AsSbSTe₂, ultrathin sheet
functional: HSE03
remark: doubtful
electron affinity χ: 4.80 eV

WMoO6, sheet, +1.6% biaxial strain in its plane
functional: DFT-HSE06
remark: doubtful
electron affinity χ: 8.61 eV